Compound	System	Method	Remark	Result
Br + Ru system (two neutral atoms in free space)	lowest-energy spin-unrestricted solution found	scalar-relativistic r²SCAN	-	net number of unpaired spins at a separation of 0.3 Å 1; net number of unpaired spins at a separation of 0.35 Å 1; net number of unpaired spins at a separation of 0.4 Å 1; net number of unpaired spins at a separation of 0.45 Å 1; net number of unpaired spins at a separation of 0.5 Å 1; net number of unpaired spins at a separation of 0.6 Å 1
B + Cs system (two neutral atoms in free space)	lowest-energy spin-unrestricted solution found	scalar-relativistic Hartree-Fock	the basis may hold a barely bound electron too tightly; unlike r2SCAN's	net number of unpaired spins at a separation of 0.15 Å 2
an isolated pair of neutral Ca and Rb atoms	lowest electronic state found, spin-unrestricted	scalar-relativistic r²SCAN	-	net number of unpaired spins at a separation of 0.25 Å 1; net number of unpaired spins at a separation of 0.3 Å 1; net number of unpaired spins at a separation of 0.35 Å 1; net number of unpaired spins at a separation of 0.4 Å 1; net number of unpaired spins at a separation of 0.45 Å 1; net number of unpaired spins at a separation of 0.5 Å 1
Mg + Sr system (two neutral atoms in free space)	lowest-energy spin-unrestricted solution found	scalar-relativistic r²SCAN	-	net number of unpaired spins at a separation of 0.5 Å 0.00; net number of unpaired spins at a separation of 0.6 Å 2; net number of unpaired spins at a separation of 1.1 Å 2; net number of unpaired spins at a separation of 1.2 Å 2; net number of unpaired spins at a separation of 1.3 Å 2; net number of unpaired spins at a separation of 1.4 Å 2
Cu + Tc system (two neutral atoms in free space)	lowest-energy spin-unrestricted solution found	scalar-relativistic LDA	unlike r2SCAN's	net number of unpaired spins at a separation of 2.2 Å 4
an isolated pair of neutral S and Cr atoms	lowest electronic state found, spin-unrestricted	scalar-relativistic Hartree-Fock	unlike r2SCAN's	net number of unpaired spins at a separation of 0.4 Å 0.00; net number of unpaired spins at a separation of 1 Å 6; net number of unpaired spins at a separation of 1.1 Å 6; net number of unpaired spins at a separation of 1.2 Å 6; net number of unpaired spins at a separation of 1.3 Å 4
Be + Cs system (two neutral atoms in free space)	lowest-energy spin-unrestricted solution found	scalar-relativistic ωB97M-V	unlike r2SCAN's	net number of unpaired spins at a separation of 0.45 Å 1; net number of unpaired spins at a separation of 0.5 Å 1; net number of unpaired spins at a separation of 2 Å 1
S + Cs system (two neutral atoms in free space)	lowest-energy spin-unrestricted solution found	scalar-relativistic LDA	unlike r2SCAN's	net number of unpaired spins at a separation of 0.25 Å 5; net number of unpaired spins at a separation of 0.35 Å 1
an isolated pair of neutral Ca and Cd atoms	lowest electronic state found, spin-unrestricted	scalar-relativistic r²SCAN	-	net number of unpaired spins at a separation of 3.25 Å 0.00
an isolated pair of neutral Ag atoms	lowest electronic state found, spin-unrestricted	scalar-relativistic ωB97M-V	unlike r2SCAN's	net number of unpaired spins at a separation of 1.1 Å 4
Pd + Sn system (two neutral atoms in free space)	lowest-energy spin-unrestricted solution found	scalar-relativistic PBE0	unlike r2SCAN's	net number of unpaired spins at a separation of 0.45 Å 0.00; net number of unpaired spins at a separation of 0.6 Å 2
H + Sc system (two neutral atoms in free space)	lowest-energy spin-unrestricted solution found	scalar-relativistic PBE0	unlike r2SCAN's	net number of unpaired spins at a separation of 0.2 Å 0.00; net number of unpaired spins at a separation of 0.25 Å 0.00; net number of unpaired spins at a separation of 0.3 Å 0.00; net number of unpaired spins at a separation of 0.35 Å 0.00; net number of unpaired spins at a separation of 1.4 Å 0.00
C + Al system (two neutral atoms in free space)	lowest-energy spin-unrestricted solution found	scalar-relativistic r²SCAN	-	net number of unpaired spins at a separation of 0.07 Å 1; net number of unpaired spins at a separation of 0.1 Å 1; net number of unpaired spins at a separation of 0.125 Å 1; net number of unpaired spins at a separation of 0.15 Å 1; net number of unpaired spins at a separation of 0.2 Å 1; net number of unpaired spins at a separation of 0.25 Å 1
an isolated pair of neutral Ba and Hg atoms	lowest electronic state found, spin-unrestricted	scalar-relativistic Hartree-Fock	unlike r2SCAN's	net number of unpaired spins at a separation of 0.7 Å 6; net number of unpaired spins at a separation of 0.8 Å 4
an isolated pair of neutral Li and Au atoms	lowest electronic state found, spin-unrestricted	scalar-relativistic r²SCAN	-	net number of unpaired spins at a separation of 0.4 Å 0.00; net number of unpaired spins at a separation of 0.45 Å 0.00; net number of unpaired spins at a separation of 0.5 Å 0.00; net number of unpaired spins at a separation of 0.6 Å 0.00; net number of unpaired spins at a separation of 0.7 Å 0.00; net number of unpaired spins at a separation of 0.8 Å 0.00
an isolated pair of neutral Mo and Ba atoms	lowest electronic state found, spin-unrestricted	scalar-relativistic ωB97M-V	unlike r2SCAN's	net number of unpaired spins at a separation of 2.2 Å 2
an isolated pair of neutral Ge and Pb atoms	lowest electronic state found, spin-unrestricted	scalar-relativistic r²SCAN	-	net number of unpaired spins at a separation of 1.6 Å 0.00; net number of unpaired spins at a separation of 1.8 Å 0.00; net number of unpaired spins at a separation of 2 Å 2; net number of unpaired spins at a separation of 2.2 Å 2; net number of unpaired spins at a separation of 2.4 Å 2
Sr + Cs system (two neutral atoms in free space)	lowest-energy spin-unrestricted solution found	scalar-relativistic MP2	unlike r2SCAN's	net number of unpaired spins at a separation of 1.5 Å 1
H + La system (two neutral atoms in free space)	lowest-energy spin-unrestricted solution found	scalar-relativistic LDA	unlike r2SCAN's	net number of unpaired spins at a separation of 1.4 Å 0.00; net number of unpaired spins at a separation of 1.5 Å 0.00; net number of unpaired spins at a separation of 1.6 Å 0.00
Ba + Pb system (two neutral atoms in free space)	lowest-energy spin-unrestricted solution found	scalar-relativistic PBE0	unlike r2SCAN's	net number of unpaired spins at a separation of 0.7 Å 4
B + Tc system (two neutral atoms in free space)	lowest-energy spin-unrestricted solution found	scalar-relativistic r²SCAN	spin-contaminated, so the true ground state's may differ	net number of unpaired spins at a separation of 1.4 Å 2; net number of unpaired spins at a separation of 1.5 Å 2
an isolated pair of neutral Be and Rh atoms	lowest electronic state found, spin-unrestricted	scalar-relativistic r²SCAN	-	net number of unpaired spins at a separation of 0.9 Å 1; net number of unpaired spins at a separation of 1 Å 1; net number of unpaired spins at a separation of 1.1 Å 1; net number of unpaired spins at a separation of 1.2 Å 1; net number of unpaired spins at a separation of 1.3 Å 1; net number of unpaired spins at a separation of 1.4 Å 1
Tc + Ir system (two neutral atoms in free space)	lowest-energy spin-unrestricted solution found	scalar-relativistic MP2	unlike r2SCAN's	net number of unpaired spins at a separation of 0.35 Å 2; net number of unpaired spins at a separation of 1.6 Å 0.00; net number of unpaired spins at a separation of 2 Å 2
C + Ir system (two neutral atoms in free space)	lowest-energy spin-unrestricted solution found	scalar-relativistic Hartree-Fock	unlike r2SCAN's	net number of unpaired spins at a separation of 0.2 Å 3; net number of unpaired spins at a separation of 0.25 Å 3
an isolated pair of neutral Be and Ni atoms	lowest electronic state found, spin-unrestricted	scalar-relativistic PBE0	unlike r2SCAN's	net number of unpaired spins at a separation of 0.6 Å 0.00
Be + Pt system (two neutral atoms in free space)	lowest-energy spin-unrestricted solution found	scalar-relativistic LDA	unlike r2SCAN's	net number of unpaired spins at a separation of 0.2 Å 0.00; net number of unpaired spins at a separation of 0.25 Å 0.00
Na + Cd system (two neutral atoms in free space)	lowest-energy spin-unrestricted solution found	scalar-relativistic r²SCAN	-	net number of unpaired spins at a separation of 3 Å 1
isolated system of two neutral cobalt atoms	lowest-energy spin-unrestricted solution found	scalar-relativistic r²SCAN	-	net number of unpaired spins at a separation of 0.7 Å 2; net number of unpaired spins at a separation of 0.8 Å 2; net number of unpaired spins at a separation of 0.9 Å 2; net number of unpaired spins at a separation of 1 Å 2; net number of unpaired spins at a separation of 1.1 Å 2; net number of unpaired spins at a separation of 1.2 Å 2
Mn + Zn system (two neutral atoms in free space)	lowest-energy spin-unrestricted solution found	scalar-relativistic MP2	unlike r2SCAN's	net number of unpaired spins at a separation of 0.9 Å 1; net number of unpaired spins at a separation of 1.4 Å 5; net number of unpaired spins at a separation of 1.5 Å 5
Kr + Sr system (two neutral atoms in free space)	lowest-energy spin-unrestricted solution found	scalar-relativistic ωB97M-V	unlike r2SCAN's	net number of unpaired spins at a separation of 1 Å 0.00; net number of unpaired spins at a separation of 1.2 Å 2; net number of unpaired spins at a separation of 1.3 Å 2
isolated system of two neutral helium atoms	lowest-energy spin-unrestricted solution found	scalar-relativistic ωB97M-V	unlike r2SCAN's	net number of unpaired spins at a separation of 0.35 Å 2
Mn + Tc system (two neutral atoms in free space)	lowest-energy spin-unrestricted solution found	scalar-relativistic LDA	unlike r2SCAN's	net number of unpaired spins at a separation of 0.5 Å 0.00